We ran one-shot HSE06 on r2SCAN+rVV10 orbitals and geometries on a free-standing (111) slab of monoclinic (P21/c) Hf0.5Zr0.5O2 with 5 cation layers (Hf and Zr in alternate planes, 1×2 cell, bare) (remark: not checked against measurements; the k-mesh can miss a band edge) and found that its ionisation energy (mean of both faces) is 7.88 eV, its electron affinity (mean of both faces) is 2.41 eV and its calculated band gap (counting any surface states) is 5.5 eV.

We ran r2SCAN+rVV10 on a polar o-phase (Pca21) ZrO2 (001) film with 8 layers of metal ions and vacuum on both sides (polar axis c, with 2 H2O taken up on each face and 1 × (H⁺ taken off on the positive face and H⁺ added on the negative face) per 27 Å² cell) (remark: the same calculation in HSE06 missed its lab check; sensitive to the arrangement of H; the k-mesh can miss a band edge) and found that its ionisation energy (from the bulk band edge, polarization's positive face) is 6.10 eV and its ionisation energy (from the bulk band edge, polarization's negative face) is 5.45 eV.

We ran one-shot HSE06 on r2SCAN+rVV10 orbitals and geometries on a free-standing (111) slab of monoclinic (P21/c) HfO2 with 2 cation layers (bare) (remark: not checked against measurements; the k-mesh can miss a band edge) and found that its ionisation energy (mean of both faces) is 7.92 eV, its electron affinity (mean of both faces) is 2.10 eV and its calculated band gap (counting any surface states) is 5.8 eV.